First-principles data

According to r2SCAN meta-GGA, interstitial Ru in rhombohedral BaTiO3 (space group R3m) (remark: the spin is unsure; a lower state may be missing) has an on-site magnetic moment of Ru in the +1 charge state, integrated over the PAW sphere of 0.85 μB.